With the Wannier-Mott model (on r2SCAN's masses and permittivity), we obtain for trigonal Mg3As2 an a_exc (Wannier-Mott) of 56.2 Å and an exciton binding energy in the hydrogenic Wannier model of 0.014 eV.
Calculations on SnThTe4 (space group Cmc21, no. 36) with the Wannier-Mott model (on r2SCAN's masses and permittivity) yield an a_exc (Wannier-Mott) of 24.3 Å and an exciton binding energy in the hydrogenic Wannier model of 0.029 eV.
With the Wannier-Mott model (on r2SCAN's masses and permittivity), we obtain for Al2SeS2 (space group I41md, no. 109) an a_exc (Wannier-Mott) of 9.5 Å and an exciton binding energy in the hydrogenic Wannier model of 0.166 eV.
With the Wannier-Mott model (on r2SCAN's masses and permittivity), we obtain for SnHg2Se4 (space group Pmn21, no. 31) an a_exc (Wannier-Mott) of 53.0 Å and an exciton binding energy in the hydrogenic Wannier model of 0.017 eV.
Calculations on SnMgNa2Te4 (space group I-4, no. 82) with the Wannier-Mott model (on r2SCAN's masses and permittivity) yield an a_exc (Wannier-Mott) of 13.9 Å and an exciton binding energy in the hydrogenic Wannier model of 0.092 eV.
Calculations on LiB6C (space group Amm2, no. 38) with the Wannier-Mott model (on r2SCAN's masses and permittivity) yield an a_exc (Wannier-Mott) of 17.8 Å and an exciton binding energy in the hydrogenic Wannier model of 0.057 eV.
Calculations on HgLi2GeTe4 (space group I-4, no. 82) with the Wannier-Mott model (on r2SCAN's masses and permittivity) yield an a_exc (Wannier-Mott) of 24.4 Å and an exciton binding energy in the hydrogenic Wannier model of 0.039 eV.
Calculations on CuLiS (space group R-3m, no. 166) with the Wannier-Mott model (on r2SCAN's masses and permittivity) yield an a_exc (Wannier-Mott) of 15.7 Å and an exciton binding energy in the hydrogenic Wannier model of 0.076 eV.
Calculations on spinel In2CdS4 with the Wannier-Mott model (on r2SCAN's masses and permittivity) yield an a_exc (Wannier-Mott) of 27.3 Å and an exciton binding energy in the hydrogenic Wannier model of 0.041 eV.
With the Wannier-Mott model (on r2SCAN's masses and permittivity), we obtain for InKS2 (space group R-3m, no. 166) an a_exc (Wannier-Mott) of 6.2 Å and an exciton binding energy in the hydrogenic Wannier model of 0.231 eV.
Calculations on InBaLiAs2 (space group I-4m2, no. 119) with the Wannier-Mott model (on r2SCAN's masses and permittivity) yield an a_exc (Wannier-Mott) of 68.2 Å and an exciton binding energy in the hydrogenic Wannier model of 0.009 eV.
Calculations on AlInHgTe4 (space group I-4, no. 82) with the Wannier-Mott model (on r2SCAN's masses and permittivity) yield an a_exc (Wannier-Mott) of 48.5 Å and an exciton binding energy in the hydrogenic Wannier model of 0.017 eV.
With the Wannier-Mott model (on r2SCAN's masses and permittivity), we obtain for SbTeI (space group Pnma, no. 62) an a_exc (Wannier-Mott) of 34.2 Å and an exciton binding energy in the hydrogenic Wannier model of 0.017 eV.
With the Wannier-Mott model (on r2SCAN's masses and permittivity), we obtain for Ba3PCl3 (space group Pm-3m, no. 221) an a_exc (Wannier-Mott) of 10.7 Å and an exciton binding energy in the hydrogenic Wannier model of 0.160 eV.
Calculations on AlInS3 (space group Cc, no. 9) with the Wannier-Mott model (on r2SCAN's masses and permittivity) yield an a_exc (Wannier-Mott) of 11.7 Å and an exciton binding energy in the hydrogenic Wannier model of 0.120 eV.
With the Wannier-Mott model (on r2SCAN's masses and permittivity), we obtain for Zn3(BO3)As (space group R3c) an a_exc (Wannier-Mott) of 17.3 Å and an exciton binding energy in the hydrogenic Wannier model of 0.063 eV.